According to DFT-r2SCAN, La2Pt4Ga3 (Cmce) has a 4s orbital population per Ga atom (occupied states) of 1.2, a Ga 4s-band center vs. EF (occupied states) of -7.02 eV, a 4p orbital population per Ga atom (occupied states) of 2.1 and a Ga 4p-band center vs. EF (occupied states) of -3.62 eV.
According to DFT-r2SCAN, orthorhombic BaCe2NpN5 (Immm) has an effective mass of electrons along the crystallographic a axis of 9.8 m_0.
At the DFT-r2SCAN level, perovskite LaPdO3 shows a plasma energy ħω_p of 3.32 eV, a root-mean-square Fermi velocity of 4.12 ×10⁵ m/s, a ρ·λ of 19.3 ×10⁻¹⁶ Ω m², a smallest intraband plasma frequency of 1.94 eV, a Drude plasma energy (maximum over directions) of 3.92 eV and an electrical resistivity times electron mean free path (ρ·λ) for transport along the best axis of 14.0 ×10⁻¹⁶ Ω m².
At the r²SCAN+U shifted to the HSE06 gap level, tetragonal SrFeCmO4 (I4mm) shows a long-wavelength index of refraction of 2.16, a clamped-ion dielectric permittivity ε(∞) of 4.65, an optical constant n at 589 nm of 2.23, a Δn(λ → ∞) of 0.007, a refractive-index anisotropy at 589 nm of 0.004 and an Abbe number (νd) of 22.
At the r²SCAN+rVV10 shifted to the HSE06 gap level, C10H7ClN4O7 (P-1) shows a refractive index (589 nm, 44° from c) of 1.63, an index of refraction at 589 nm along a principal axis tilted 15° from b of 1.91 and a n (λ = 589 nm, E at 35° to a) of 2.04.
At the DFT-r2SCAN level, Hf2GaAl (P21/m) shows a bulk modulus B0 of 127 GPa.
At the DFT-r2SCAN level, tetragonal PrRh4B4 (P4_2/nmc) shows a Bader partial charge averaged over Pr sites of 1.70 e, a Bader partial charge averaged over Rh sites of -0.29 e and a Bader partial charge averaged over B sites of -0.13 e.
According to DFT-r2SCAN, monoclinic Sr3BiGaO6 (P2_1/c) has a splitting of the top two valence bands of 0.00 eV.
According to DFT-r2SCAN, tetragonal MoRh2Zn (P4/mmm) has a L* value of 83, a CIE 1976 a* coordinate of -4, a CIELAB yellow-blue coordinate b* of 1 and a C* value in CIELAB color space of 4.
At the DFT-r2SCAN level, monoclinic La4RhInGe4 (C2/m) shows a 5s orbital population per In atom (occupied states) of 1.2, an In 5s-band center vs. EF (occupied states) of -5.36 eV, a 5p orbital population per In atom (occupied states) of 1.9, an In 5p-band center vs. EF (occupied states) of -2.26 eV, a 4s orbital population per Ge atom (occupied states) of 1.3 and a Ge 4s-band center vs. EF (occupied states) of -8.41 eV.
At the DFT-r2SCAN level, orthorhombic Ta3Ag (Cmmm) shows a mean Bader atomic volume of tantalum of 17.5 Å³ and a mean Bader atomic volume of silver of 18.6 Å³.
According to DFT-HSE06, Am2O2I (C2/m) has a calculated bandgap energy of 0.40 eV.
At the DFT-r2SCAN level, monoclinic Na3Mg2SbO6 (C2/m) shows a band gap pressure coefficient of 61.7 meV/GPa, a calculated change in band gap per unit volumetric strain of -6.54 eV, a calculated direct-gap volume deformation potential aV of -5.95 eV and a bulk modulus −V(∂P/∂V) of 106 GPa.
According to r²SCAN+rVV10, Cs7O2Br3 (I4/mmm) has a main component Vzz of the EFG tensor at O of 0.53 ×10²¹ V/m², an asymmetry parameter η of the O EFG tensor of 0.00, a size of the O NMR quadrupolar coupling CQ of 0.329 MHz and a highest-frequency O NQR line of 0.099 MHz.
According to DFT-r2SCAN, tetragonal La2RhPt3Sb4 (P-4m2) has a 450 nm reflectance of 44 %, a 550 nm reflectance of 51 %, a 633 nm reflectance of 50 % and a 650 nm reflectance of 51 %.
According to DFT-r2SCAN, tetragonal Pd2PtZn (P4/mmm) has a Pd 4d partial density of states at the Fermi level per eV per Pd atom of 1.14, a Pt 5d partial density of states at the Fermi level per eV per Pt atom of 1.07 and a Zn 3d partial density of states at the Fermi level per eV per Zn atom of 0.017.